PBEsol+U predicts that CsLiPdF6 (space group P312) has a volume of 17 Å³ per atom.